DFT results

Formula	Space group	System	Method	Remark	Result
fluorinated bixbyite Y2O3(111), with 3.1 bridging F per nm²	-	Cl atom (bonded to 2 Y of the surface) of reacted SiMe3Cl (split into C3H9Si (on O) and Cl (on Y)), coverage 0.52 per nm²	r2SCAN on r2SCAN+rVV10 geometries	other products may be lower	ground-state QTAIM charge of Cl -0.80 e; Bader charge of Cl with the core hole (hole charge included) 0.00 e; increase in the adsorbate's Bader electron population with the core hole (an overestimate of the charge transfer) 0.18
clean (010) surface of β-Ga₂O₃	-	Cl atom (in Cl3Hf; bonded to Hf, and to Ga of the surface; one of 2 alike) of reacted HfCl4 (split into Cl3Hf (on Ga and O) and Cl (on Ga)), adsorbed at a surface density of 0.73 × 10¹⁴ per cm²	r2SCAN on r2SCAN+rVV10 geometries	the surface is metastable, as it has a lower form; other products may be lower	ground-state QTAIM charge of Cl -0.61 e; Bader charge of Cl with the core hole (hole charge included) 0.07 e; increase in the adsorbate's Bader electron population with the core hole (an overestimate of the charge transfer) 0.29
AlN(0001), with three F for every four top Al atoms	-	Cl atom (bonded to Al of the surface) of reacted SiMe3Cl (split into C3H9Si (on F) and Cl (on Al)), coverage 1.00 per nm²	r2SCAN on r2SCAN+rVV10 geometries	the slab has an unscreened polarization field; other products may be lower	ground-state QTAIM charge of Cl -0.79 e; Bader charge of Cl with the core hole (hole charge included) 0.00 e; increase in the adsorbate's Bader electron population with the core hole (an overestimate of the charge transfer) 0.17
bare β-Si3N4(0001)	-	Cl atom (in Cl4Si2; bonded to Si, and to Si of the surface; Cl-Si 2.22 Å, Cl-surface Si 2.33 Å) of reacted Si2Cl6 (split into Cl4Si2 (on N and Si) and 2 × Cl (on Si)), coverage 0.67 per nm²	r2SCAN on r2SCAN+rVV10 geometries	the surface is metastable, as it has a lower form; other products may be lower	ground-state QTAIM charge of Cl -0.74 e; Bader charge of Cl with the core hole (hole charge included) -0.04 e; increase in the adsorbate's Bader electron population with the core hole (an overestimate of the charge transfer) 0.28
fluorine-passivated Si(100)-2×1 surface with a single F on every dimer atom	-	Cl atom (bonded to Ta; Cl-Ta 2.37 Å; one of 4 alike) of intact adsorbed TaCl5, adsorbed at a surface density of 0.85 × 10¹⁴ per cm²	r2SCAN on r2SCAN+rVV10 geometries	-	ground-state QTAIM charge of Cl -0.56 e; Bader charge of Cl with the core hole (hole charge included) 0.05 e; increase in the adsorbate's Bader electron population with the core hole (an overestimate of the charge transfer) 0.13
bare Co(0001)	-	Cl atom (in Cl3OW; bonded to W) of reacted WOCl4 (split into Cl3OW (on Co) and Cl (on Co)), coverage 1.19 per nm²	r2SCAN on r2SCAN+rVV10 geometries	other products may be lower	ground-state QTAIM charge of Cl -0.54 e; Bader charge of Cl with the core hole (hole charge included) 0.03 e; increase in the adsorbate's Bader electron population with the core hole (an overestimate of the charge transfer) 0.83
bare (0001) surface of α-Al₂O₃	-	Cl atom (bonded to P; one of 3 alike) of intact adsorbed PCl3, adsorbed at a surface density of 0.73 × 10¹⁴ per cm²	r2SCAN on r2SCAN+rVV10 geometries	at best metastable, as a reacted form is lower	ground-state QTAIM charge of Cl -0.53 e
hydroxyl-covered hexagonal La₂O₃(0001) bearing 10.0 OH groups per square nanometer	-	Cl atom (in AlClHO; bonded to Al; accepting an H bond from O) of the adsorbed product of the step O-AlCl2* + H2O → O-AlCl(OH)* + HCl (earlier: AlCl3 monomer binds at O-H and loses Cl as HCl), adsorbed at a surface density of 0.83 × 10¹⁴ per cm²	r2SCAN on r2SCAN+rVV10 geometries	one of several forms of this termination; the surface is metastable, as it has a lower form; the product may have lower forms	ground-state QTAIM charge of Cl -0.85 e
clean m-HfO₂(-111)	-	Cl atom (in Cl3Ti; bonded to Ti, and to 2 Hf of the surface) of the adsorbed product of the step TiCl3* → TiCl2* + Cl* (earlier: TiCl4 dissociates at its bond to Cl), adsorbed at a surface density of 0.76 × 10¹⁴ per cm²	r2SCAN on r2SCAN+rVV10 geometries	the product may have lower forms	ground-state QTAIM charge of Cl -0.72 e; Bader charge of Cl with the core hole (hole charge included) 0.00 e; increase in the adsorbate's Bader electron population with the core hole (an overestimate of the charge transfer) 0.20
bare (100)-oriented germanium surface with asymmetric dimers in a primitive (2×2) pattern	-	Cl atom (in Cl2Si; bonded to Si; one of 2 alike) of the adsorbed product of the step SiCl3* → SiCl2* + Cl* (earlier: Si2Cl6 dissociates at its bond to SiCl3; SiCl3 = trichlorosilyl), adsorbed at a surface density of 0.78 × 10¹⁴ per cm²	r2SCAN on r2SCAN+rVV10 geometries	the product may have lower forms	ground-state QTAIM charge of Cl -0.73 e; Bader charge of Cl with the core hole (hole charge included) -0.01 e; increase in the adsorbate's Bader electron population with the core hole (an overestimate of the charge transfer) 0.55; full span of initial-state Cl 2p3/2 XPS shifts within the set of like atoms (highest − lowest) 0.15 eV
tetragonal IrO₂	#136	migration of the Cl interstitial, Cl substitutional on an O site by kick-out in the ground state, highest saddle of [001] migration, Cl coordinated by 6 O + 6 Ir	r2SCAN meta-GGA	-	partial charge on chlorine from Bader analysis -0.14 e; V_Bader(Cl) 13.1 Å³
clean Al(111) surface	-	Cl atom (in BCl2; bonded to B) of the adsorbed product of the step BCl3 → BCl2* + Cl*, adsorbed at a surface density of 0.91 × 10¹⁴ per cm²	r2SCAN on r2SCAN+rVV10 geometries	the product may have lower forms	ground-state QTAIM charge of Cl -0.72 e; Bader charge of Cl with the core hole (hole charge included) -0.08 e; increase in the adsorbate's Bader electron population with the core hole (an overestimate of the charge transfer) 0.72
hydroxylated anatase TiO2(001), with 4.7 terminal OH per nm²	-	Cl atom (bonded to Si) of intact adsorbed Si(nPr)Cl3, coverage 0.78 per nm²	r2SCAN on r2SCAN+rVV10 geometries	the real surface's full reconstruction is left out	ground-state QTAIM charge of Cl -0.74 e; Bader charge of Cl with the core hole (hole charge included) 0.02 e; increase in the adsorbate's Bader electron population with the core hole (an overestimate of the charge transfer) 0.17